Calculations on the reaction Co(tmeda)Cl2* → Co(tmeda)Cl* + Cl* on Si-terminated CoSi2(111) precovered with 8.1 H per nm² (1.49 nm² cell, tmeda: tetramethylethylenediamine) with optB88-vdW//rev-vdW-DF2 (remark: the same calculation in rev-vdW-DF2 missed its lab check on clean surfaces' barriers; an adsorbed state may be short-lived; it may split as it lands; the layer has a lower arrangement that the search missed; the barrier may be far too high, as the path may not begin at the reactant's lowest pose; the barrier may be far too high, as the top wasn't joined to the reactant; no saddle, as the path falls straight to the products) yield an energy of the proposed path's top above the adsorbed reactant of 0.30 eV.
With RPBE//rev-vdW-DF2, we obtain for the reaction Mo(NH2)I4* → Mo(NH2)I3* + I* on Mo/N-terminated β-Mo2N(001) (remark: close to its periodic image, so may depend on the cell's size; no saddle, as the path falls straight to the products; the top lies below the separated reactants or products) an energy of the proposed path's top above the adsorbed reactant of -0.11 eV.
Calculations on the reaction Ir(cyclo[CCH2CH2CHCHCH2CH2CH])(MeCp)* → Ir(MeCp)* + cyclo[CCH2CH2CHCHCH2CH2CH]* on Ir(100) with RPBE//rev-vdW-DF2 (remark: an adsorbate's ring lies on the surface, and has nearly left its metal; a much lower path may exist; no saddle, and the path may rise further) yield an energy of the proposed path's top above the adsorbed reactant of 0.98 eV.
With rev-vdW-DF2, we obtain for SiHBr$_{2}$_ads → SiHBr_ads + Br_ads on silicon-terminated tetragonal WSi$_{2}$(112) (remark: this method missed its lab check; no saddle, as the path falls straight to the products) an energy of the proposed path's top above the adsorbed reactant of 0.09 eV.
With RPBE//rev-vdW-DF2, we obtain for the reaction SiH3N(CH3)2* → N(CH3)2* + SiH3* on Ru/Si-terminated CsCl-type RuSi(110) precovered with 6.2 CO per nm² (supercell area of 0.97 nm²) (remark: the surface itself rearranges; an adsorbed state may be short-lived; no saddle was found on the path; the reactant is unbound in this method, so this means little) an energy of the proposed path's top above the adsorbed reactant of 0.69 eV.
With RPBE//rev-vdW-DF2, we obtain for Ru(CH$_{2}$CHCHCH$_{2}$)(CO)$_{3}$* dissociation into Ru(CO)$_{3}$* and CH$_{2}$CHCHCH$_{2}$* on Ru(0001) with 7.5 preadsorbed NH per nm² (supercell area of 1.59 nm²) (remark: a ligand is bound by another atom than usual; the layer has a lower arrangement that the search missed; no saddle, and the path may rise further; the reactant is unbound in this method, so this means little) an energy of the proposed path's top above the adsorbed reactant of 0.47 eV.
With optB88-vdW//rev-vdW-DF2, we obtain for the decomposition of surface-bound AlBr$_{2}$ to surface-bound AlBr and bromine adatom on Mo(110) (remark: the same calculation in rev-vdW-DF2 missed its lab check; no saddle, as the path falls straight to the products; the top lies below the separated reactants or products) an energy of the proposed path's top above the adsorbed reactant of -0.03 eV.
Calculations on the reaction Zr(CH3O)(MeCp)2* → Zr(CH3O)(MeCp)* + (MeCp)* on Al-terminated D023-ZrAl3(110) with r2SCAN+rVV10//rev-vdW-DF2 (remark: the same calculation in rev-vdW-DF2 missed its lab check; the barrier may be far too high, as the path may not begin at the reactant's lowest pose; no saddle was found on the path) yield an energy of the proposed path's top above the adsorbed reactant of 0.57 eV.